DFT results

crystal; case; functional; remark; result
gas-phase reaction P(NEt2)3 → PH(NEt2)2 + EtN=CHMe; -; ωB97M-V//PBE0-D3(BJ); not checked against measurements; "ΔH^‡(298 K), single step 267.2 kJ mol⁻¹; Gibbs free energy of activation at 298 K and 1 bar (one step) 267 kJ mol⁻¹; Gibbs free energy of activation at 500 K and 1 bar (one step) 266 kJ mol⁻¹; Gibbs free energy of activation at 700 K and 1 bar (one step) 265 kJ mol⁻¹"
gas-phase reaction FeCp2 + H2O → FeCp(OH) + CpH; -; PBE0-D3(BJ); "not checked against measurements; the products need a change of spin; the barrier from the reactants' complex may be much higher"; "ΔH‡ (298 K), one step, relative to separated reactants 179.5 kJ mol⁻¹; Eyring activation entropy of one step at 298 K and 1 bar, with separated reactants as reference -110 J/(mol K)"
gas-phase reaction Rh(EtCp)(chd) + NH3 → Rh(NH2)(chd) + EtCpH; chd: 1,3-cyclohexadiene; r²SCAN-D4//PBE0-D3(BJ); "not checked against measurements; the saddle lies below the separated products; the barrier from the reactants' complex may be much higher"; ΔH‡ (298 K), one step, relative to separated reactants 139.0 kJ mol⁻¹
the gas-phase reaction Si(CH3)2(N(CH3)2)2 + B(OH)(OSiH3)2 → Si(CH3)2(N(CH3)2)(OB(OSiH3)2) + HN(CH3)2; "second reactant: a molecular model of boron's hydroxyl; surface modeled: silica"; PBE0-D3(BJ)//ωB97X-D3(BJ); "not checked against measurements; part of the path wasn't followed, so the barrier may be higher"; enthalpy of the singlet transition state relative to the separated reactants at 298 K 45.8 kJ mol⁻¹
gas-phase reaction Si(CH3)3(OCH3) + SiF(OSiH3)3 → SiF(CH3)3 + Si(OCH3)(OSiH3)3; "second reactant: a molecular model of a fluoride; surface modeled: silica"; r²SCAN-D4//ωB97X-D3(BJ); not checked against measurements; enthalpy of the singlet transition state relative to the separated reactants at 298 K 88.7 kJ mol⁻¹
the gas-phase reaction GaMe2(NiPr2) → GaMe2(NHiPr) + propene; -; r²SCAN-D4//PBE0-D3(BJ); not checked against measurements; ΔH^‡(298 K), single step 260.1 kJ mol⁻¹
gas-phase reaction Hf(iPr)(OMe)3 → HfH(OMe)3 + propene; -; ωB97M(2)//PBE0-D3(BJ); not checked against measurements; ΔH^‡(298 K), single step 148.4 kJ mol⁻¹
gas-phase reaction AlEt3 + H2S → AlEt2(SH) + C2H6; -; ωB97M-V//PBE0-D3(BJ); "not checked against measurements; the barrier from the reactants' complex may be much higher"; "ΔH‡ (298 K), one step, relative to separated reactants 12.5 kJ mol⁻¹; ΔG^‡ at 298 K, 1 bar for one step, referenced to isolated reactants 61 kJ mol⁻¹; ΔG^‡ at 500 K, 1 bar for one step, referenced to isolated reactants 93 kJ mol⁻¹; ΔG^‡ at 700 K, 1 bar for one step, referenced to isolated reactants 124 kJ mol⁻¹"